Task: estimate the r²SCAN+rVV10 result for C34H32CoN6O6 (P-1).
Answer: elastic modulus c44 12.5 GPa, elastic modulus c55 10.8 GPa, elastic modulus c66 11.0 GPa, elastic modulus c14 4.3 GPa, elastic modulus c15 -5.0 GPa and elastic modulus c16 -1.5 GPa

Task: estimate the r²SCAN result for SbP3O9 (Cc).
Answer: elastic modulus c11 83.2 GPa, elastic modulus c12 23.9 GPa, elastic modulus c13 29.9 GPa, elastic modulus c22 55.7 GPa, elastic modulus c23 36.3 GPa and elastic modulus c33 91.3 GPa

Task: estimate the r²SCAN+rVV10 result for C6H8O4 (P-1).
Answer: elastic modulus c44 14.2 GPa, elastic modulus c55 5.5 GPa, elastic modulus c66 7.1 GPa, elastic modulus c14 -2.4 GPa, elastic modulus c15 0.1 GPa and elastic modulus c16 2.1 GPa

Task: estimate the r²SCAN result for SmZrF7 (P21).
Answer: elastic modulus c44 23.6 GPa, elastic modulus c55 21.7 GPa, elastic modulus c66 75.4 GPa, elastic modulus c15 5.5 GPa, elastic modulus c25 10.1 GPa and elastic modulus c35 -7.7 GPa

Q: What does r²SCAN+U give for CuMg14FeO16 (Pmmm)?
A: The elastic modulus c11 is 301 GPa, the elastic modulus c12 is 114 GPa, the elastic modulus c13 is 116 GPa, the elastic modulus c22 is 277 GPa, the elastic modulus c23 is 116 GPa and the elastic modulus c33 is 246 GPa.

Q: What does r²SCAN give for Ca3Ge2As4 (P2_1/c)?
A: The elastic modulus c44 is 43.6 GPa, the elastic modulus c55 is 43.1 GPa, the elastic modulus c66 is 35.0 GPa, the elastic modulus c15 is -9.7 GPa, the elastic modulus c25 is 7.9 GPa and the elastic modulus c35 is -0.5 GPa.

Q: What does r²SCAN give for TiRhCu2 (I4/mmm)?
A: The elastic modulus c11 is 254 GPa, the elastic modulus c12 is 184 GPa, the elastic modulus c13 is 142 GPa, the elastic modulus c33 is 254 GPa, the elastic modulus c44 is 108 GPa and the elastic modulus c66 is 35.3 GPa.

Q: What does r²SCAN+U give for MgFe(CO3)2 (P-1)?
A: The elastic modulus c44 is 46.3 GPa, the elastic modulus c55 is 44.4 GPa, the elastic modulus c66 is 57.8 GPa, the elastic modulus c14 is -20.4 GPa, the elastic modulus c15 is -2.8 GPa and the elastic modulus c16 is 2.3 GPa.

Task: estimate the r²SCAN result for Mn2PdPt9 (P4/mmm).
Answer: elastic modulus c11 314 GPa, elastic modulus c12 194 GPa, elastic modulus c13 191 GPa, elastic modulus c33 318 GPa, elastic modulus c44 102 GPa and elastic modulus c66 107 GPa

Q: What does r²SCAN give for BaCu(SO4)2 (P-1)?
A: The elastic modulus c11 is 149 GPa, the elastic modulus c12 is 38.9 GPa, the elastic modulus c13 is 47.9 GPa, the elastic modulus c22 is 89.8 GPa, the elastic modulus c23 is 36.1 GPa and the elastic modulus c33 is 68.9 GPa.

Task: estimate the r²SCAN result for Ti5Ta2Al2 (C2/m).
Answer: elastic modulus c44 98.9 GPa, elastic modulus c55 45.7 GPa, elastic modulus c66 99.0 GPa, elastic modulus c15 5.7 GPa, elastic modulus c25 9.6 GPa and elastic modulus c35 -2.0 GPa

Task: estimate the r²SCAN+U result for Ba2Co(BO3)2 (C2/m).
Answer: elastic modulus c44 38.8 GPa, elastic modulus c55 18.4 GPa, elastic modulus c66 26.3 GPa, elastic modulus c15 8.4 GPa, elastic modulus c25 3.9 GPa and elastic modulus c35 20.8 GPa

Q: What does r²SCAN give for La2O2(CN2) (P6_3/mmc)?
A: The elastic modulus c11 is 159 GPa, the elastic modulus c12 is 75.2 GPa, the elastic modulus c13 is 75.3 GPa, the elastic modulus c33 is 176 GPa and the elastic modulus c44 is 3.8 GPa.

Task: estimate the r²SCAN result for Y3Au4 (R-3).
Answer: elastic modulus c11 136 GPa, elastic modulus c12 73.4 GPa, elastic modulus c13 78.0 GPa, elastic modulus c33 135 GPa, elastic modulus c44 34.2 GPa and elastic modulus c14 -1.3 GPa

Q: What does r²SCAN give for Sm3Rh (Pnma)?
A: The elastic modulus c44 is 1.4 GPa, the elastic modulus c55 is 24.6 GPa and the elastic modulus c66 is 25.6 GPa.

Q: What does r²SCAN give for Sm2Zn(SO4)2(TeO3)2 (P-1)?
A: The elastic modulus c44 is 35.9 GPa, the elastic modulus c55 is 35.4 GPa, the elastic modulus c66 is 22.2 GPa, the elastic modulus c14 is 10.2 GPa, the elastic modulus c15 is -12.1 GPa and the elastic modulus c16 is 17.8 GPa.